Computed values

surface reaction cyclo[CCH2CH2CHCHCH2CH2CH](ads) → cyclo[CCH2CH2CHCHCHCH2CH](ads) + H(ads) on Rh(211) / rev-vdW-DF2 (remark: this method missed its lab check) / barrier height from the adsorbed reactant to the transition state: 0.43 eV
an isolated pair of neutral Mn and Pb atoms, lowest electronic state found, relative to the separate atoms / scalar-relativistic PBE0 (remark: not checked against measurements; lacks spin-orbit coupling, which matters here) / pair interaction energy at an interatomic distance of 1.6 Å: 16.23 eV / pair interaction energy at an interatomic distance of 1.8 Å: 6.386 eV / pair interaction energy at an interatomic distance of 2 Å: 1.806 eV / pair interaction energy at an interatomic distance of 2.2 Å: -0.266 eV / pair interaction energy at an interatomic distance of 2.4 Å: -1.120 eV
cubic Mg4Rh7As6 (Im-3m, no. 229), crystal structure from r2SCAN / r2SCAN+SOC + Boltzmann transport with a constant mean free path (remark: the same calculation in r2SCAN missed its lab check) / normal Hall coefficient at 295 K (low field, negative for n-type conduction): 4.88 ×10⁻¹⁰ m³/C
amorphous gallium zinc oxide with an atomic Ga:Zn ratio of 1:5, O atom (neighbours Zn at 1.91 Å (which has 4 O), Zn at 1.97 Å (4 O), Zn at 1.99 Å (4 O), Zn at 2.00 Å (4 O); 2.66 Å from the defect) at interstitial H (charge 0; as H on metal; nearest metals Zn at 1.8 Å, Zn at 1.8 Å, Zn at 2.6 Å, Zn at 2.7 Å and Zn at 3.1 Å) / HSE06 on r2SCAN geometries (remark: a learned potential made the glass; the structure isn't a minimum in HSE06; this form is never the stable one in HSE06) / s contribution to the local spin moment in the PAW sphere: 0.002 electrons / p-orbital spin population in the atom's PAW sphere: 0.065 electrons
one He atom on free-standing graphene with a divacancy whose 4 rim atoms are replaced by N, physisorbed configuration / r2SCAN+rVV10 / vertical distance from the central plane of the sheet: 2.61 angstrom / radial distance from the surface normal through the defect centre: 0.54 angstrom / Bader charge on He: -0.01 e / shortest distance between the guest He and the N atoms of the sheet: 3.22 angstrom / shortest distance between the guest He and the C atoms of the sheet: 3.44 angstrom / maximum atomic displacement Δr_max within the membrane: 0.03 angstrom
amorphous mixed oxide of indium, gallium and zinc in the atomic proportions 1:1:4, Zn atom (bonded to 4 O at 1.95 to 2.04 Å), pristine structure from quench run 3 / r2SCAN with semicore states (remark: such values missed their lab check; a learned potential made the glass) / ⁶⁷Zn quadrupolar coupling constant C_Q: -18.2 MHz
isolated neutral N–O diatomic system, lowest state found, E(AB) − E(A) − E(B) / scalar-relativistic PBE0 (remark: not checked against measurements) / pair interaction energy at an interatomic distance of 0.6 Å: 68.12 eV / pair interaction energy at an interatomic distance of 0.7 Å: 28.97 eV / pair interaction energy at an interatomic distance of 0.8 Å: 9.306 eV / pair interaction energy at an interatomic distance of 0.9 Å: -0.677 eV / pair interaction energy at an interatomic distance of 1 Å: -5.103 eV
Si–O bond hydrolysis of Si(OCH2CH3)3-OCH2CH3 in water, associative reaction in pure water with 3 more waters included explicitly / PBE0-D3(BJ)/SMD//B3LYP-D4 (remark: this method missed its lab check; in ωB97M-V/SMD it lies below a neighboring minimum, so is no barrier from that side) / free energy of the second transition state (2 hydrogen transfers) with respect to the isolated reactants at 25 °C: 91.1 kJ mol⁻¹ / ΔG‡(TS3) relative to separated reactants (Si–O scission + 2 H transfers, 25 °C): 91.6 kJ mol⁻¹
Al–ligand bond scission on Al-terminated RuAl(100) (Al(N(CH3)2)F2* → AlF2* + N(CH3)2*) / rev-vdW-DF2 (remark: this method puts whole depositions too far uphill) / surface reaction energy ΔE, each adsorbate in its own cell: 1.03 eV
diffusion of Cu along the boundary of a Σ7 (321)[-111] symmetric tilt bicrystal of fcc Au / RPBE (remark: the same calculation in r2SCAN missed its lab check) / substitutional copper energy relative to the most stable copper state there: 0.00 eV / energy of the Cu_Au–V_Au pair relative to the most stable Cu state there: 0.24 eV / relative stability of the Cu interstitial/interstitialcy (energy above the lowest-energy Cu state there): 0.08 eV
cubic CoSi2 (Fm-3m, no. 225), H atoms randomly occupying interstitial sites, concentration of 12.1 per 100 host sites / LDA on PBEsol geometries (remark: not fully relaxed) / density of states at the Fermi level: 0.23 states/(eV atom)
originally unterminated anatase TiO2(101) in which 0.9 oxygen atoms per nm² have each been exchanged for 2 fluorine, surface unit cell of 1.16 nm² / r2SCAN+rVV10 / q_F from Bader charge analysis, averaged over added F with 2 Ti in the first coordination shell: -0.71 e / average F–Ti distance for added F with 2 bonded Ti neighbours: 1.990 angstrom
beta-Si3N4, O_N-C_Si, charge -2, C1 symmetry, further mode above the host's phonon bands: the only one, largest on an N with 2 Si as neighbours / r2SCAN / ω_harm: 1266 cm-1
interstitial O2 in a-InGaZnO with In:Ga:Zn = 4:2:3, cavity-adjacent site, triplet η¹-O2 when q = 0, terminal O not metal-coordinated, bound O at r(In–O) = 2.58 Å, E_C − E_F = 0, relative to O2(g) / r2SCAN (remark: a learned potential made the glass; not checked against measurements, and a related check on crystals missed; without dispersion; one site in one model) / E_f (q = 0): 0.93 eV / E_f (q = -1): 0.30 eV / E_f (q = -2): -0.15 eV
wurtzite AlN (P6_3mc, no. 186), Se_N center / r2SCAN with HSE06 band edges (remark: a further charge may be stable; this method missed its lab check) / highest stable charge q: 1 e / minimum stable charge state: 0.00 e
gaseous ScF2, name: scandium difluoride / binary-encounter-Bethe (BEB) theory on Hartree-Fock orbitals with an ωB97M-V threshold (remark: not checked against measurements; Hartree-Fock's electronic state may differ from DFT's) / total ionization cross section at an incident electron energy of 8 eV: 0.181 Å² / total ionization cross section at an incident electron energy of 10 eV: 0.587 Å² / total ionization cross section at an incident electron energy of 12 eV: 0.921 Å² / total ionization cross section at an incident electron energy of 15 eV: 1.29 Å² / total ionization cross section at an incident electron energy of 20 eV: 2.08 Å² / total ionization cross section at an incident electron energy of 30 eV: 3.50 Å²